First-principles data

formula	space group	functional	average volume per atom [Å³/atom]
YTaN2O	Pmc21	DFT (PBEsol)	12.1